formula  symmetry  method  thermal expansion along c at 300 K by a learned potential [10⁻⁶/K]
Zr3Ti2Ir3H  No. 193  a learned potential, quasi-harmonic to first order, on a structure that the potential relaxed and DFT didn't  6.3
Tm4PdCuHg2  No. 123  a learned potential, quasi-harmonic to first order, on a structure that the potential relaxed and DFT didn't  14.2
ZrCoC2  No. 38  a learned potential, quasi-harmonic to first order, on a structure that the potential relaxed and DFT didn't  7.1
LiLuPd2  No. 225  a learned potential, quasi-harmonic to first order, on a structure that the potential relaxed and DFT didn't  13.9
Rh3Pb7  No. 229  a learned potential, quasi-harmonic to first order, on a structure that the potential relaxed and DFT didn't  14.9
Pd2CdIn3  No. 51  a learned potential, quasi-harmonic to first order, on a structure that the potential relaxed and DFT didn't  13.0
Zr5Ga3H  P63/mcm  a learned potential, quasi-harmonic to first order, on a structure that the potential relaxed and DFT didn't  14.3
Y3MgRh4  No. 229  a learned potential, quasi-harmonic to first order, on a structure that the potential relaxed and DFT didn't  9.8
Y3Tc  Pnma  a learned potential, quasi-harmonic to first order, on a structure that the potential relaxed and DFT didn't  -1.6
LiRh2P  No. 225  a learned potential, quasi-harmonic to first order, on a structure that the potential relaxed and DFT didn't  11.8
Pr2MgAu5Cd2  No. 166  a learned potential, quasi-harmonic to first order, on a structure that the potential relaxed and DFT didn't  12.9
Hf6IrAl2  No. 189  PET-MAD, quasi-harmonic to first order, on a structure that the potential relaxed and DFT didn't  5.9
Pt2AlTaO8  No. 35  a learned potential, quasi-harmonic to first order, on a structure that the potential relaxed and DFT didn't  2.7
Li2RhBi  No. 216  a learned potential, quasi-harmonic to first order, on a structure that the potential relaxed and DFT didn't  16.0
Ti5Ga3H  No. 193  a learned potential, quasi-harmonic to first order, on a structure that the potential relaxed and DFT didn't  15.7
CaAuAl  No. 62  a learned potential, quasi-harmonic to first order, on a structure that the potential relaxed and DFT didn't  17.2